compound & symmetry & method & remark & energy relative to the composition-weighted average of Ce$_{2}$Pd$_{4}$CuGa$_{3}$ and Ce$_{2}$Pd$_{4}$PtGa$_{3}$ in their P$\bar{4}$m2 forms [meV atom⁻¹] \\
\hline
Ce4Pd8CuPtGa6 & I-42m & r²SCAN & doubtful: it includes the strain energy of another functional's geometry & -19.20 \\